Simulation summary

formula	space group	method	result
orthorhombic GeS	Pnma	r2SCAN+rVV10	electron mass (along a) 0.15 m_e; electron mass (along c) 0.76 m_e; electron mass (along b) 0.95 m_e
Tl$_2$MgNpS$_4$	#10	r2SCAN+rVV10	electron mass (along b) 2.5 m_e; electron mass (along a) 4.0 m_e
C$_{14}$H$_{11}$Br$_2$Cu$_2$N$_5$	#2	r2SCAN+rVV10	electron mass (at 11° from b) 3.0 m_e; electron mass (at 11° from the normal to the bc plane) 5.1 m_e
RbNaTiO3	C2/c	r2SCAN	electron mass (at 6° from the normal to the ab plane) 1.3 m_e; electron mass (at 6° from a) 2.4 m_e; electron mass (along b) 8.6 m_e
C$_8$H$_{12}$MgN$_2$O$_8$	#14	r2SCAN+rVV10	electron mass (along b) 3.1 m_e; electron mass (at 4° from c) 4.0 m_e; electron mass (at 4° from the normal to the bc plane) 23 m_e
Pb$_3$CdCl$_8$	#21	r2SCAN+rVV10	electron mass (along c) 0.33 m_e; electron mass (along a) 0.35 m_e; electron mass (along b) 1.9 m_e
TlHg$_2$AlBr$_4$	#1	r2SCAN+rVV10	electron mass (at 10° from [1−10]) 0.36 m_e; electron mass (at 23° from [111]) 1.2 m_e; electron mass (at 16° from [11−1]) 1.9 m_e
TmBiCl$_6$	#5	r2SCAN+rVV10	electron mass (along b) 3.5 m_e; electron mass (along a) 4.0 m_e; electron mass (normal to the ab plane) 17 m_e
LiBaSbSe$_3$	#55	r2SCAN+rVV10	electron mass (along c) 0.35 m_e; electron mass (along b) 0.39 m_e; electron mass (along a) 1.7 m_e
LaAcNb2O8	I-4	r2SCAN	electron mass (in the ab plane) 3.1 m_e; electron mass (along c) 9.0 m_e
SrNi2V2O8	R-3	r2SCAN+U	electron mass (in the ab plane) 4.2 m_e; electron mass (along c) 24 m_e
Rb$_2$MnNp$_2$S$_6$	#12	r2SCAN+rVV10	electron mass (along a) 18 m_e; electron mass (along b) 21 m_e
MgAl2Se4	I-42m	r2SCAN+rVV10	electron mass (in the ab plane) 0.23 m_e; electron mass (along c) 0.26 m_e
CaSn(PO$_4$)$_2$	#15	r2SCAN	electron mass (along b) 0.53 m_e; electron mass (at 8° from c) 0.81 m_e; electron mass (at 8° from the normal to the bc plane) 0.89 m_e
manganese trifluoride	#14	r2SCAN+U	electron mass (along b) 1.4 m_e; electron mass (at 3° from [10−1]) 4.2 m_e; electron mass (at 23° from the normal to the bc plane) 4.6 m_e
erbium(III) chloride	#12	r2SCAN+rVV10	electron mass (along b) 0.98 m_e; electron mass (at 23° from the normal to the bc plane) 1.2 m_e; electron mass (at 23° from c) 1.9 m_e